Relaxed structures from a DFT study of Mg on Ga's site next to a vacancy of P in GaP (F-43m)

They can include metastable forms and reference structures, such as a clean host or a free molecule. Learned potentials proposed many of the starting structures, and made any amorphous part.

A periodic cell (Ga127MgP127, charge -2), relaxed in DD-r2SCAN (10.7% exact exchange):
255
Lattice="-10.8878 10.8878 10.8878 10.8878 -10.8878 10.8878 10.8878 10.8878 -10.8878" pbc="T T T"
Mg 11.049 10.49 -10.489
P 9.501 12.214 -9.49
Ga 10.89 8.476 -8.475
Ga 8.135 10.91 -8.127
P 12.165 6.933 -6.933
P 9.462 9.497 -6.806
Ga 10.895 5.524 -5.523
Ga 13.58 8.15 -5.508
Ga 10.879 10.854 -5.535
Ga 8.133 8.179 -5.441
Ga 8.156 13.606 -5.446
P 6.809 4.091 -4.091
P 12.237 4.125 -4.125
P 17.695 4.074 -4.074
P 9.517 6.816 -4.099
P 6.769 9.53 -4.065
P 12.242 9.523 -4.119
P 9.539 12.23 -4.121
P 4.061 12.266 -4.056
Ga 5.455 2.729 -2.729
Ga 10.9 2.749 -2.749
Ga 16.335 2.711 -2.711
Ga 2.72 5.429 -2.714
Ga 8.174 5.454 -2.734
Ga 13.61 5.451 -2.742
Ga 5.425 8.168 -2.708
Ga 10.886 8.175 -2.748
Ga 2.708 10.898 -2.701
Ga 8.164 10.892 -2.743
Ga 5.429 13.634 -2.706
Ga 2.697 16.459 -2.596
P 6.863 1.389 -1.389
P 12.248 1.375 -1.375
P 17.687 1.351 -1.351
P 4.097 4.085 -1.361
P 9.544 4.101 -1.37
P 14.965 4.089 -1.369
P 6.807 6.809 -1.362
P 12.251 6.817 -1.375
P 9.522 9.529 -1.372
P 6.804 12.256 -1.366
P 1.361 1.254 -1.254
P 1.359 6.79 -1.346
P 4.069 9.53 -1.344
P 1.353 12.266 -1.345
P 4.074 15.003 -1.338
P 1.412 17.896 -1.166
Ga 5.506 0.041 -0.041
Ga 10.897 0.006 -0.005
Ga 16.329 -0.01 0.01
Ga 2.731 2.688 -0.033
Ga 8.196 2.74 -0.005
Ga 13.608 2.729 -0.002
Ga 19.065 2.676 0.042
Ga 0.001 5.411 0.013
Ga 5.452 5.442 -0.002
Ga 16.328 5.441 0.003
Ga 10.898 5.46 -0.005
Ga 2.716 8.158 0.011
Ga 8.166 8.172 -0.004
Ga 5.443 10.895 0.002
Ga 10.881 10.884 -0.006
Ga 2.712 13.638 0.019
Ga -0.009 16.423 0.034
P 4.138 1.368 1.321
P 6.82 -1.359 1.36
P 12.251 -1.362 1.362
P 17.683 -1.365 1.365
P 9.541 1.365 1.363
P 14.96 1.366 1.363
P 1.362 4.044 1.359
P 6.824 4.088 1.359
P 12.25 4.094 1.363
P 17.68 4.076 1.363
P 4.084 6.796 1.365
P 9.53 6.813 1.361
P 1.355 9.527 1.363
P 6.803 9.528 1.364
P 12.242 9.525 1.361
P 9.523 12.246 1.362
P 4.084 12.261 1.362
P 1.355 15.008 1.365
Ga 2.811 -0.341 2.324
Ga 10.896 -2.73 2.73
Ga 16.324 -2.717 2.717
Ga 8.179 -0.006 2.719
Ga 13.605 0.012 2.735
Ga -0.015 2.655 2.713
Ga 5.459 2.712 2.707
Ga 10.894 2.729 2.729
Ga 16.312 2.733 2.735
Ga -2.723 5.421 2.727
Ga 2.712 5.415 2.705
Ga 8.174 5.449 2.725
Ga 13.602 5.46 2.732
Ga -0.005 8.155 2.717
Ga 5.444 8.16 2.725
Ga 10.883 8.171 2.733
Ga 2.721 10.894 2.717
Ga 8.162 10.888 2.732
Ga -0.002 13.636 2.713
Ga 5.44 13.627 2.729
Ga 2.692 16.396 2.738
Ga 5.497 -2.753 2.753
P 1.412 1.166 3.88
P 4.094 -1.39 4.041
P 6.851 -4.105 4.105
P 12.245 -4.099 4.099
P 17.666 -4.087 4.087
P 9.54 -1.361 4.092
P 14.957 -1.36 4.091
P 6.817 1.356 4.078
P 12.253 1.386 4.11
P 17.643 1.372 4.11
P -1.351 4.063 4.083
P 4.078 4.054 4.064
P 9.534 4.087 4.091
P 14.955 4.101 4.099
P -4.083 6.798 4.089
P 1.357 6.79 4.072
P 6.805 6.799 4.09
P 12.245 6.816 4.098
P -1.358 9.527 4.075
P 4.079 9.527 4.078
P 9.521 9.527 4.097
P -4.081 12.25 4.079
P 1.363 12.263 4.071
P 6.802 12.255 4.091
P -1.371 14.987 4.072
P 4.072 14.999 4.074
Ga 2.697 2.596 5.317
Ga 5.45 -5.449 5.449
Ga 16.319 -5.442 5.443
Ga 5.434 -0.015 5.409
Ga 8.168 2.719 5.444
Ga -0.003 5.423 5.436
Ga 5.431 5.422 5.433
Ga -2.714 8.163 5.439
Ga 2.714 8.156 5.428
Ga -5.436 10.89 5.446
Ga 0.01 10.893 5.428
Ga 5.44 10.885 5.447
Ga -2.714 13.622 5.434
Ga 2.722 13.63 5.437
Ga 10.898 -5.474 5.475
Ga 8.19 -2.731 5.462
Ga 13.604 -2.724 5.452
Ga 10.892 0.009 5.457
Ga 16.3 0.011 5.467
Ga 13.597 2.769 5.493
Ga -5.457 5.455 5.466
Ga 10.885 5.452 5.465
Ga 8.165 8.161 5.468
Ga 10.889 10.875 5.477
Ga 8.179 13.59 5.472
P 1.369 4.012 6.734
P 12.239 -6.848 6.848
P 4.072 -4.074 6.777
P 9.538 -4.099 6.826
P 14.958 -4.087 6.814
P 6.806 -1.363 6.792
P 12.246 -1.36 6.819
P 4.074 1.339 6.773
P 9.534 1.373 6.817
P -4.086 4.087 6.812
P 6.801 4.076 6.801
P -6.809 6.824 6.835
P -1.354 6.797 6.801
P 4.067 6.789 6.787
P 9.537 6.805 6.825
P -4.063 9.53 6.8
P 1.362 9.525 6.794
P 6.792 9.526 6.812
P -6.791 12.249 6.803
P 9.528 12.227 6.842
P -1.344 12.258 6.787
P 4.077 12.257 6.799
P 12.257 4.154 6.877
Ga 5.44 -2.729 8.149
Ga 2.712 -0.019 8.138
Ga -0.005 2.702 8.135
Ga 5.429 2.706 8.142
Ga 2.709 5.395 8.119
Ga -2.692 10.893 8.149
Ga 8.179 -5.472 8.186
Ga 10.893 -2.731 8.183
Ga 8.163 0.001 8.162
Ga 10.883 2.753 8.186
Ga -2.72 5.444 8.169
Ga 8.156 5.447 8.17
Ga -5.429 8.181 8.176
Ga 0.006 8.159 8.159
Ga 5.424 8.153 8.155
Ga 10.873 8.175 8.233
Ga 8.177 10.846 8.212
Ga -8.157 10.921 8.2
Ga 2.721 10.89 8.159
Ga 10.923 -8.257 8.257
P 9.528 -6.842 9.549
P 6.802 -4.09 9.521
P 4.084 -1.362 9.515
P 9.523 -1.362 9.53
P 1.353 1.345 9.51
P 6.804 1.366 9.52
P -1.354 4.071 9.515
P 4.061 4.056 9.51
P 9.539 4.122 9.546
P -4.071 6.81 9.532
P 1.365 6.778 9.502
P 6.755 6.778 9.516
P -1.347 9.525 9.523
P 4.072 9.525 9.522
P -6.75 9.567 9.52
P 9.501 9.491 9.562
Ga 2.721 -2.717 10.882
Ga 8.162 -2.732 10.888
Ga 5.443 -0.002 10.881
Ga 10.881 0.007 10.892
Ga -2.725 2.726 10.887
Ga 2.708 2.701 10.878
Ga 8.164 2.744 10.884
Ga 0.004 5.432 10.879
Ga 5.412 5.421 10.877
Ga -5.454 5.479 10.903
Ga 8.135 8.127 10.866
Ga -2.709 8.169 10.894
Ga 2.717 8.153 10.876
Ga -8.077 8.564 11.228
P 4.079 -4.078 12.249
P 9.521 -4.097 12.249
P 6.803 -1.363 12.248
P 4.069 1.344 12.246
P 9.522 1.373 12.247
P 1.358 4.069 12.248
P 6.769 4.066 12.246
P -1.347 6.796 12.249
P 4.069 6.797 12.248
P -4.082 4.096 12.251
P -6.794 6.847 12.278
P 9.462 6.806 12.279
Ga 5.444 -2.725 13.616
Ga 2.716 -0.011 13.618
Ga 8.166 0.005 13.604
Ga 0.005 2.706 13.619
Ga 5.425 2.708 13.608
Ga -2.698 5.427 13.619
Ga 2.716 5.436 13.612
Ga 8.133 5.442 13.597
P 4.084 -1.365 14.98
P 1.359 1.346 14.985
P -1.35 4.062 14.987
P 4.07 4.074 14.975
Ga 2.72 2.715 16.347
Ga 2.712 -2.705 16.361
P 1.362 -1.358 17.732

A periodic cell (Ga127MgP127, charge -1, net moment 1 μB), relaxed in r2SCAN:
255
Lattice="-10.9039 10.9039 10.9039 10.9039 -10.9039 10.9039 10.9039 10.9039 -10.9039" pbc="T T T"
Mg 11.162 10.58 -10.58
P 9.557 12.222 -9.51
Ga 10.908 8.302 -8.301
P 12.227 6.874 -6.873
P 9.509 9.538 -6.819
Ga 10.902 5.485 -5.485
Ga 8.165 8.181 -5.454
Ga 13.615 8.171 -5.481
Ga 10.901 10.891 -5.495
Ga 8.17 13.632 -5.453
P 6.82 4.095 -4.095
P 12.263 4.109 -4.108
P 17.722 4.083 -4.083
P 9.537 6.822 -4.095
P 6.8 9.545 -4.084
P 12.262 9.539 -4.106
P 4.075 12.278 -4.071
Ga 5.458 2.733 -2.733
Ga 10.909 2.738 -2.738
Ga 16.367 2.715 -2.715
Ga 2.725 5.446 -2.726
Ga 8.181 5.458 -2.731
Ga 13.632 5.454 -2.734
Ga 5.445 8.18 -2.721
Ga 10.904 8.183 -2.736
Ga 2.717 10.908 -2.715
Ga 8.177 10.908 -2.737
Ga 5.443 13.645 -2.716
Ga 2.714 16.433 -2.651
P 6.842 1.379 -1.378
P 12.268 1.37 -1.37
P 17.728 1.353 -1.352
P 4.105 4.102 -1.367
P 9.549 4.098 -1.367
P 14.994 4.09 -1.367
P 1.361 6.807 -1.356
P 6.819 6.821 -1.364
P 12.269 6.82 -1.369
P 4.083 9.543 -1.356
P 9.539 9.544 -1.368
P 1.357 12.275 -1.355
P 6.813 12.273 -1.365
P 1.379 1.306 -1.305
P 4.08 15.013 -1.348
P 1.381 17.844 -1.249
Ga 5.482 0.023 -0.023
Ga 10.909 0.003 -0.003
Ga 16.359 -0.006 0.006
Ga 2.732 2.717 -0.041
Ga 8.191 2.734 -0.003
Ga 13.631 2.73 -0.001
Ga 19.116 2.676 0.035
Ga 0.002 5.431 0.007
Ga 16.362 5.443 0.004
Ga 5.459 5.457 -0.002
Ga 10.909 5.459 -0.001
Ga 2.722 8.173 0.004
Ga 8.18 8.183 -0.001
Ga 5.452 10.907 0.001
Ga 10.898 10.905 -0.001
Ga 2.719 13.642 0.011
Ga -0.003 16.4 0.013
P 4.101 1.359 1.33
P 6.82 -1.361 1.361
P 12.269 -1.363 1.363
P 17.719 -1.365 1.365
P 9.548 1.364 1.363
P 14.99 1.366 1.364
P 1.363 4.064 1.36
P 6.818 4.087 1.36
P 12.268 4.094 1.364
P 17.724 4.075 1.362
P 4.089 6.811 1.365
P 9.54 6.817 1.363
P 1.359 9.541 1.364
P 6.814 9.543 1.365
P 12.263 9.54 1.363
P 4.09 12.273 1.364
P 9.535 12.27 1.364
P 1.359 15.011 1.365
Ga 2.711 -0.196 2.48
Ga 5.475 -2.739 2.739
Ga 10.908 -2.729 2.73
Ga 16.354 -2.719 2.719
Ga 8.184 -0.005 2.723
Ga 13.629 0.009 2.733
Ga 19.064 0.03 2.742
Ga -0.027 2.696 2.721
Ga 5.449 2.712 2.716
Ga 10.907 2.728 2.728
Ga 16.348 2.733 2.733
Ga -2.728 5.439 2.728
Ga 2.715 5.435 2.712
Ga 8.177 5.451 2.727
Ga 13.626 5.461 2.731
Ga -0.004 8.172 2.724
Ga 5.451 8.175 2.727
Ga 10.899 8.181 2.732
Ga 2.727 10.905 2.725
Ga 8.176 10.905 2.733
Ga 0 13.64 2.721
Ga 5.45 13.638 2.731
Ga 2.711 16.385 2.733
P 4.066 -1.379 4.041
P 1.381 1.249 3.964
P 6.833 -4.098 4.098
P 12.264 -4.097 4.097
P 17.706 -4.088 4.088
P 9.547 -1.363 4.093
P 14.986 -1.361 4.092
P 6.816 1.357 4.081
P 12.269 1.379 4.105
P 17.688 1.37 4.109
P -1.359 4.087 4.096
P 4.083 4.072 4.074
P 9.543 4.087 4.09
P 14.985 4.1 4.098
P -4.091 6.812 4.093
P 1.361 6.808 4.083
P 6.813 6.811 4.092
P 12.265 6.821 4.096
P -1.363 9.541 4.087
P 4.091 9.542 4.09
P 9.538 9.542 4.097
P -4.085 12.268 4.083
P 1.365 12.273 4.084
P 6.815 12.271 4.095
P -1.367 14.999 4.082
P 4.083 15.008 4.085
Ga 16.35 -5.45 5.45
Ga 5.431 -0.007 5.418
Ga 2.714 2.652 5.375
Ga 8.175 2.722 5.449
Ga 5.443 5.439 5.444
Ga 2.722 8.173 5.443
Ga -5.445 10.906 5.447
Ga 0.005 10.906 5.445
Ga -2.723 13.635 5.446
Ga 2.728 13.638 5.45
Ga 5.457 -5.456 5.456
Ga 10.91 -5.468 5.469
Ga 8.188 -2.732 5.46
Ga 13.627 -2.725 5.454
Ga 10.906 0.005 5.458
Ga 16.336 0.008 5.466
Ga 13.623 2.755 5.481
Ga -0.003 5.446 5.451
Ga -5.461 5.46 5.465
Ga 10.901 5.453 5.458
Ga -2.726 8.177 5.453
Ga 8.176 8.176 5.465
Ga 5.458 10.9 5.461
Ga 10.905 10.897 5.473
Ga 8.189 13.615 5.474
P 12.261 -6.837 6.838
P 4.083 -4.084 6.8
P 9.544 -4.099 6.826
P 14.988 -4.088 6.817
P 6.804 -1.364 6.798
P 12.265 -1.363 6.822
P 4.08 1.348 6.795
P -1.357 1.356 6.794
P 9.543 1.369 6.819
P 1.366 4.046 6.77
P -4.093 4.094 6.821
P 6.811 4.083 6.81
P -6.821 6.83 6.832
P -1.361 6.814 6.817
P 4.081 6.806 6.804
P 9.545 6.808 6.818
P -4.086 9.544 6.817
P 1.364 9.54 6.81
P 6.821 9.542 6.829
P -6.799 12.271 6.802
P -1.355 12.271 6.806
P 4.091 12.271 6.815
P 9.546 12.253 6.843
P 12.27 4.134 6.858
Ga 2.719 5.423 8.149
Ga 10.936 -8.236 8.236
Ga 8.189 -5.473 8.193
Ga 5.45 -2.731 8.17
Ga 10.905 -2.732 8.185
Ga 2.719 -0.011 8.166
Ga 8.17 0 8.169
Ga -0.003 2.717 8.162
Ga 5.443 2.716 8.163
Ga 10.9 2.742 8.187
Ga -2.728 5.455 8.182
Ga 8.17 5.454 8.176
Ga -5.455 8.188 8.192
Ga 0.003 8.176 8.176
Ga 5.444 8.171 8.171
Ga 10.877 8.183 8.208
Ga -8.172 10.945 8.187
Ga -2.713 10.907 8.17
Ga 2.728 10.905 8.175
Ga 8.212 10.869 8.228
P 6.815 -4.095 9.537
P 4.09 -1.364 9.535
P 9.535 -1.364 9.538
P 1.357 1.355 9.533
P 6.813 1.366 9.535
P -1.361 4.085 9.535
P 4.075 4.072 9.53
P 9.546 4.11 9.548
P -4.087 6.823 9.547
P 1.365 6.799 9.525
P 6.784 6.795 9.534
P -1.356 9.541 9.54
P 4.086 9.54 9.538
P -6.803 9.574 9.545
P 9.546 -6.842 9.555
P 9.557 9.51 9.586
Ga 2.727 -2.725 10.903
Ga 8.176 -2.732 10.903
Ga 5.452 -0.001 10.901
Ga 10.898 0.002 10.903
Ga -2.734 2.735 10.904
Ga 2.717 2.715 10.9
Ga 8.177 2.737 10.9
Ga 0.002 5.446 10.9
Ga 5.432 5.438 10.896
Ga -5.473 5.486 10.911
Ga -2.72 8.181 10.909
Ga 2.725 8.172 10.895
Ga 8.16 8.162 10.874
Ga -8.192 8.425 11.1
P 4.091 -4.09 12.266
P 9.538 -4.097 12.266
P 6.814 -1.365 12.265
P 4.083 1.356 12.265
P 9.539 1.368 12.264
P -4.1 4.106 12.268
P 1.361 4.083 12.267
P 6.8 4.084 12.263
P -1.357 6.811 12.268
P 4.082 6.812 12.265
P 9.509 6.82 12.27
P -6.838 6.864 12.283
Ga 5.451 -2.727 13.633
Ga 2.722 -0.004 13.635
Ga 8.18 0.001 13.625
Ga 0.001 2.719 13.636
Ga 5.445 2.721 13.628
Ga -2.715 5.444 13.636
Ga 2.723 5.45 13.63
Ga 8.165 5.454 13.627
P 4.089 -1.365 14.997
P 1.361 1.357 15.001
P -1.359 4.078 15.003
P 4.084 4.087 14.992
Ga 2.715 -2.712 16.373
Ga 2.725 2.726 16.362
P 1.363 -1.36 17.744

A periodic cell (Ga127MgP127, charge -2), relaxed in r2SCAN:
255
Lattice="-10.9039 10.9039 10.9039 10.9039 -10.9039 10.9039 10.9039 10.9039 -10.9039" pbc="T T T"
Mg 11.077 10.503 -10.503
P 9.519 12.229 -9.506
Ga 10.913 8.488 -8.487
Ga 8.149 10.926 -8.139
P 12.183 6.943 -6.943
P 9.479 9.511 -6.818
Ga 10.912 5.531 -5.531
Ga 8.146 8.192 -5.45
Ga 13.6 8.162 -5.516
Ga 10.894 10.871 -5.542
Ga 8.168 13.626 -5.454
P 6.819 4.097 -4.097
P 12.256 4.13 -4.13
P 17.721 4.08 -4.08
P 9.532 6.826 -4.105
P 6.779 9.544 -4.072
P 12.26 9.537 -4.125
P 9.552 12.248 -4.127
P 4.067 12.284 -4.062
Ga 10.916 2.753 -2.753
Ga 10.902 8.186 -2.751
Ga 5.463 2.734 -2.733
Ga 16.36 2.714 -2.714
Ga 2.724 5.437 -2.719
Ga 8.186 5.463 -2.738
Ga 13.63 5.459 -2.746
Ga 5.434 8.181 -2.712
Ga 2.712 10.914 -2.705
Ga 8.176 10.908 -2.747
Ga 5.437 13.653 -2.71
Ga 2.701 16.481 -2.602
P 6.871 1.39 -1.39
P 12.266 1.377 -1.376
P 17.714 1.353 -1.353
P 4.103 4.092 -1.363
P 9.558 4.107 -1.372
P 14.987 4.095 -1.371
P 6.817 6.819 -1.365
P 12.269 6.827 -1.376
P 9.536 9.543 -1.374
P 6.813 12.274 -1.367
P 1.363 1.256 -1.256
P 1.361 6.801 -1.348
P 4.075 9.544 -1.346
P 1.355 12.284 -1.347
P 4.079 15.024 -1.341
P 1.412 17.918 -1.171
Ga 5.512 0.04 -0.04
Ga 10.912 0.005 -0.005
Ga 16.354 -0.01 0.01
Ga 2.735 2.693 -0.034
Ga 8.207 2.743 -0.005
Ga 13.629 2.733 -0.002
Ga 19.095 2.679 0.042
Ga 0.001 5.419 0.013
Ga 16.353 5.448 0.003
Ga 5.46 5.451 -0.002
Ga 10.913 5.468 -0.005
Ga 2.72 8.17 0.011
Ga 8.178 8.184 -0.005
Ga 5.451 10.911 0.002
Ga 10.897 10.9 -0.006
Ga 2.716 13.658 0.019
Ga -0.01 16.446 0.033
P 4.141 1.37 1.324
P 6.829 -1.361 1.361
P 12.269 -1.364 1.364
P 17.711 -1.367 1.367
P 9.555 1.367 1.365
P 14.982 1.368 1.365
P 1.364 4.05 1.361
P 6.834 4.094 1.36
P 12.268 4.099 1.365
P 17.707 4.081 1.364
P 4.09 6.806 1.367
P 9.544 6.823 1.363
P 1.356 9.541 1.365
P 6.813 9.542 1.366
P 12.26 9.539 1.363
P 4.09 12.279 1.364
P 9.537 12.265 1.364
P 1.356 15.029 1.367
Ga 2.807 -0.337 2.331
Ga 10.911 -2.734 2.734
Ga 16.349 -2.721 2.721
Ga 8.19 -0.006 2.723
Ga 13.625 0.012 2.738
Ga -0.016 2.66 2.718
Ga 5.466 2.716 2.71
Ga 10.909 2.733 2.732
Ga 16.337 2.736 2.739
Ga -2.727 5.429 2.731
Ga 2.716 5.423 2.709
Ga 8.185 5.457 2.729
Ga 13.622 5.467 2.736
Ga -0.005 8.168 2.721
Ga 5.452 8.172 2.729
Ga 10.899 8.183 2.737
Ga 2.726 10.909 2.722
Ga 8.174 10.904 2.736
Ga 5.448 13.647 2.733
Ga -0.002 13.656 2.718
Ga 2.696 16.42 2.743
Ga 5.503 -2.756 2.756
P 1.412 1.171 3.89
P 4.097 -1.391 4.046
P 6.859 -4.11 4.111
P 12.263 -4.105 4.105
P 17.694 -4.093 4.093
P 9.554 -1.363 4.098
P 14.979 -1.362 4.097
P 6.826 1.358 4.083
P 12.271 1.387 4.115
P 17.67 1.373 4.115
P -1.353 4.069 4.089
P 4.084 4.06 4.07
P 9.548 4.092 4.097
P 14.977 4.107 4.105
P -4.089 6.808 4.095
P 1.359 6.8 4.078
P 6.815 6.809 4.096
P 12.263 6.826 4.104
P -1.36 9.541 4.081
P 4.085 9.541 4.085
P 9.535 9.541 4.103
P -4.087 12.269 4.085
P 1.365 12.28 4.078
P 6.812 12.273 4.097
P -1.372 15.009 4.078
P 4.078 15.02 4.08
Ga 2.701 2.602 5.327
Ga 5.44 -0.015 5.417
Ga -0.004 5.432 5.444
Ga 5.439 5.43 5.441
Ga -2.719 8.175 5.447
Ga 2.718 8.168 5.437
Ga 0.009 10.909 5.436
Ga -2.718 13.642 5.441
Ga 2.726 13.65 5.445
Ga 5.458 -5.457 5.457
Ga 10.914 -5.482 5.482
Ga 16.344 -5.45 5.45
Ga 8.201 -2.735 5.469
Ga 13.624 -2.727 5.46
Ga 10.908 0.008 5.464
Ga 16.325 0.011 5.475
Ga 8.179 2.722 5.452
Ga 13.617 2.772 5.5
Ga -5.465 5.463 5.474
Ga 10.9 5.46 5.472
Ga 8.177 8.173 5.475
Ga -5.444 10.906 5.454
Ga 5.449 10.901 5.456
Ga 10.905 10.891 5.485
Ga 8.191 13.61 5.481
P 1.37 4.019 6.745
P 4.078 -4.08 6.787
P 9.552 -4.105 6.836
P 14.981 -4.093 6.824
P 6.815 -1.365 6.802
P 12.264 -1.362 6.829
P 4.079 1.341 6.784
P 9.548 1.375 6.827
P -4.093 4.093 6.822
P 6.811 4.082 6.811
P -6.82 6.834 6.844
P -1.356 6.808 6.812
P 4.073 6.799 6.797
P 9.551 6.815 6.835
P -4.07 9.544 6.81
P 1.364 9.539 6.805
P 6.803 9.54 6.823
P -6.801 12.267 6.812
P -1.346 12.276 6.797
P 4.084 12.275 6.809
P 12.257 -6.857 6.858
P 12.274 4.159 6.885
P 9.542 12.245 6.853
Ga -0.005 2.706 8.148
Ga 2.713 5.404 8.132
Ga 8.191 -5.48 8.198
Ga 5.448 -2.733 8.161
Ga 10.909 -2.735 8.194
Ga 2.716 -0.019 8.15
Ga 8.174 0 8.174
Ga 5.437 2.711 8.155
Ga 10.899 2.757 8.198
Ga -2.725 5.452 8.182
Ga 8.168 5.454 8.182
Ga -5.438 8.194 8.188
Ga 0.005 8.172 8.171
Ga 5.433 8.165 8.168
Ga 10.888 8.186 8.244
Ga -8.169 10.938 8.211
Ga -2.697 10.909 8.161
Ga 2.725 10.906 8.171
Ga 8.191 10.862 8.225
Ga 10.94 -8.268 8.269
P 6.812 -4.097 9.535
P 4.09 -1.364 9.529
P 9.537 -1.364 9.543
P 1.355 1.347 9.524
P 6.813 1.368 9.534
P -1.356 4.077 9.529
P 4.067 4.062 9.524
P -4.078 6.821 9.546
P 1.367 6.789 9.517
P 6.766 6.789 9.531
P -1.349 9.539 9.537
P 4.079 9.539 9.536
P -6.762 9.581 9.534
P 9.542 -6.852 9.563
P 9.552 4.127 9.56
P 9.519 9.506 9.579
Ga 2.725 -2.722 10.899
Ga 8.174 -2.736 10.904
Ga 5.451 -0.002 10.897
Ga 10.897 0.007 10.908
Ga -2.729 2.73 10.904
Ga 2.712 2.705 10.894
Ga 8.176 2.747 10.9
Ga 0.004 5.44 10.896
Ga 5.421 5.43 10.893
Ga -5.463 5.487 10.919
Ga 8.149 8.139 10.882
Ga -2.714 8.181 10.91
Ga 2.722 8.166 10.892
Ga -8.097 8.573 11.241
P 4.085 -4.085 12.267
P 9.535 -4.103 12.267
P 6.813 -1.365 12.266
P 4.075 1.346 12.264
P 9.536 1.375 12.265
P -4.089 4.102 12.269
P 1.36 4.075 12.266
P 6.779 4.072 12.264
P -1.35 6.806 12.267
P 4.076 6.808 12.266
P 9.48 6.818 12.298
P -6.807 6.858 12.295
Ga 5.452 -2.728 13.636
Ga 2.72 -0.011 13.638
Ga 8.178 0.005 13.624
Ga 0.005 2.71 13.639
Ga 5.434 2.712 13.627
Ga -2.702 5.435 13.639
Ga 2.721 5.444 13.631
Ga 8.146 5.45 13.616
P 4.09 -1.367 15.002
P 1.361 1.348 15.007
P -1.352 4.068 15.009
P 4.077 4.08 14.997
Ga 2.716 -2.709 16.385
Ga 2.724 2.719 16.371
P 1.364 -1.36 17.758
